First-principles data

## fcc platinum
PBEsol results
resistivity ρ at 300 K: 8 μΩ cm
experimental value: resistivity 10 μΩ cm (293 K)

## phi-AgIn2 (space group I4/mcm)
r2SCAN results
resistivity ρ at 300 K: 13 μΩ cm

## Li (space group Im-3m), -4.5% biaxial strain in the (001) plane
PBEsol results
resistivity ρ at 300 K: 11 μΩ cm
experimental value: unstrained Li (Im-3m): resistivity 8.47 μΩ cm (273 K, printed as conductivity)

## diyttrium carbide (Y2C) (space group R-3m), -1.5% uniaxial strain along [0001]
PBEsol results
resistivity ρ at 300 K: 54 μΩ cm
experimental value: unstrained Y2C (R-3m): resistivity 446 μΩ cm (293 K)

## CuIr (space group P4/mmm)
r2SCAN results
resistivity ρ at 300 K: 16 μΩ cm

## L12 Pt3Sc (space group Pm-3m)
r2SCAN results
resistivity ρ at 300 K: 17 μΩ cm

## CsCl-type ZnAu, at 20 GPa
r2SCAN results
resistivity ρ at 300 K: 5 μΩ cm
experimental value: ZnAu (Pm-3m) at ambient pressure: resistivity 7.9 μΩ cm (298 K)

## NbTaCN (space group Pmm2)
PBEsol results
resistivity ρ at 300 K: 21 μΩ cm